Simulation summary

| compound | space group | method | remark | E_form [eV/atom] |
|---|---|---|---|---|
| Co4Rh | I4/m | r²SCAN | - | -0.01 |
| YInRu2O7 | Imma | r²SCAN+rVV10 | not the ground state | -1.99 |